First-principles data

r²SCAN+D3(BJ) predicts that AsSe<sub>2</sub> [P2<sub>1</sub>] has a density of 5.023 g/cm^3, an average nearest-neighbor distance of 2.369 Å, a length of lattice vector a of 7.506 Å, a cell parameter along the b axis of 10.45 Å, a lattice constant c of 8.161 Å and a conventional unit cell angle β of 105.8 °.